DFT results

[PBEsol ΔSCF on r2SCAN+rVV10 geometries] Si(100)-(2×1):H,OH with one of each on every dimer and all OH along the same edge of the row, C atom (bonded to 3 H and O; one of 4 alike) of intact adsorbed Hf(OMe)4, θ = 0.85 nm⁻² (remark: not checked against measurements): E_b(C 1s) − E_b(1s of C bonded to 3 H and O in gaseous Hf(OMe)4) = -1.17 eV